Calculations on a C atom (bonded to 3 H and C; C-C 1.48 Å) of intact adsorbed acetylacetone (enol) on fluorinated anatase TiO2(101), with 5.2 terminal F and 5.2 bridging F per nm² (coverage 0.86 per nm²) with r2SCAN+rVV10 (remark: a bond of the surface opens) yield a length of the C–H bond of 1.09 Å and a height along the surface normal, measured from the adsorbate-free slab's topmost heavy atom of 2.0 Å.
With r2SCAN+rVV10, we obtain for a C atom (in C7H11HfN; bonded to H, 2 C and Hf; one of 5 alike) of the adsorbed product of the step O-H* + O-Hf(C5H5)(NMe2)2* → (O)2Hf(C5H5)(NMe2)* + HNMe2 (earlier: HfCp(NMe2)3 binds at O-H and loses NMe2 as HNMe2) on non-crystalline HfO2 carrying 6.7 OH per nm² of surface (0.84 nm⁻² coverage) (remark: one small patch, and a learned potential made the glass; the product may have lower forms) a length of the C–H bond of 1.08 Å, a minimum C–C bond length of 1.41 Å, a largest bond length d(C–C) of 1.42 Å, a length of the C–Hf bond of 2.55 Å and a height along the surface normal, measured from the adsorbate-free slab's topmost heavy atom of 1.2 Å.
With r2SCAN+rVV10, we obtain for a C atom (in C6H17HfN2S; bonded to 3 H and C; one of 2 alike) of the adsorbed product of the step O-Hf(NEtMe)3* + H2S → O-Hf(NEtMe)2(SH)* + HNEtMe (earlier: Hf(NEtMe)4 binds at O-H and loses NEtMe as HNEtMe) on low-cristobalite SiO2 (101) facet terminated by single silanols at 4.9/nm² (0.61 nm⁻² coverage) (remark: the product may have lower forms) a length of the C–H bond of 1.09 Å, a C–C bond length of 1.53 Å and a height along the surface normal, measured from the adsorbate-free slab's topmost heavy atom of 1.7 Å.
Calculations on a C atom (bonded to 2 H and 2 C; one of 2 alike) of intact adsorbed (di-sec-butylamino)silane on clean (111) surface of copper (1.14 nm⁻² coverage) with r2SCAN+rVV10 yield a length of the C–H bond of 1.10 Å, a minimum C–C bond length of 1.52 Å, a largest bond length d(C–C) of 1.53 Å and a height along the surface normal, measured from the adsorbate-free slab's topmost heavy atom of 3.3 Å.
With r2SCAN+rVV10, we obtain for a C atom (in C5H5; bonded to H and 2 C; one of 4 alike) of the adsorbed product of the step RuCp2 → Ru(C5H5)* + C5H5* on clean (111) surface of aluminum (0.91 nm⁻² coverage) (remark: the product may have lower forms) a length of the C–H bond of 1.08 Å, a minimum C–C bond length of 1.40 Å, a largest bond length d(C–C) of 1.43 Å and a height along the surface normal, measured from the adsorbate-free slab's topmost heavy atom of 2.7 Å.
With r2SCAN+rVV10, we obtain for a C atom (bonded to H and C, and to O of the surface) of intact adsorbed C2H2 on bare alpha-Al2O3 (0001) (0.73 nm⁻² coverage) a length of the C–H bond of 1.08 Å, a C–C bond length of 1.32 Å, a C–O bond length to the surface of 1.46 Å and a height along the surface normal, measured from the adsorbate-free slab's topmost heavy atom of 1.4 Å.
Calculations on a C atom (in C12H29N3Ta; bonded to 3 H and C; one of 7 alike) of the adsorbed product of the step O-H* + Ta(NtBu)(NEt2)3 → O-Ta(NtBu)(NEt2)2* + HNEt2 on non-crystalline InGaZnO4 carrying 6.9 OH per nm² of surface (0.86 nm⁻² coverage) with r2SCAN+rVV10 (remark: one small patch, and a learned potential made the glass; the surface is metastable, as it has a lower form; the product may have lower forms) yield a length of the C–H bond of 1.09 Å, a C–C bond length of 1.52 Å and a height along the surface normal, measured from the adsorbate-free slab's topmost heavy atom of 1.6 Å.
With r2SCAN+rVV10, we obtain for a C atom (in C9H24HfN3; bonded to 3 H and C; one of 3 alike) of the adsorbed product of the step O-H* + Hf(NEtMe)4 → O-Hf(NEtMe)3* + HNEtMe on hydroxylated monoclinic ZrO2(-111), with 2.3 terminal OH, 2.3 bridging OH and 2.3 H2O per nm² (coverage 0.75 per nm²) (remark: the product may have lower forms) a length of the C–H bond of 1.09 Å, a C–C bond length of 1.53 Å and a height along the surface normal, measured from the adsorbate-free slab's topmost heavy atom of 2.9 Å.
Calculations on a C atom (bonded to 2 H, N and C; one of 8 alike) of intact adsorbed Hf(NEt2)4 on clean (0001) surface of ruthenium (0.63 nm⁻² coverage) with r2SCAN+rVV10 yield a length of the C–H bond of 1.10 Å, a length of the C–N bond of 1.49 Å, a C–C bond length of 1.52 Å and a height along the surface normal, measured from the adsorbate-free slab's topmost heavy atom of 2.9 Å.
With r2SCAN+rVV10, we obtain for a C atom (bonded to H and 2 C, and to Pt of the surface; one of 5 alike) of intact adsorbed aniline on clean (111) surface of platinum (0.94 nm⁻² coverage) a length of the C–H bond of 1.09 Å, a minimum C–C bond length of 1.47 Å, a largest bond length d(C–C) of 1.48 Å, a C–Pt bond length to the surface of 2.14 Å and a height along the surface normal, measured from the adsorbate-free slab's topmost heavy atom of 2.1 Å.